{"formula": "α-cristobalite SiO2(101) with 4.9 single Si-OH groups per nm²", "case": "reaction O-MoCl4* + H2O + H2O → O-MoCl3(OH)* + HCl + H2O (co-reactant's ligand exchange; following O-H* + MoCl5 → O-MoCl4* + HCl; the grafted Mo is bonded to one O of the surface), 1.63 nm² supercell", "xc": "r2SCAN+rVV10", "remark": "not checked against measurements", "co-adsorption energy of both molecules before reaction (negative if bound) [eV]": -1.52, "reaction energy (from the separated reactants to the separated products) [eV]": 0.09, "reaction energy (from the separated reactants to the adsorbed products, before desorption) [eV]": -0.87, "desorption energy of both gaseous products [eV]": 0.96}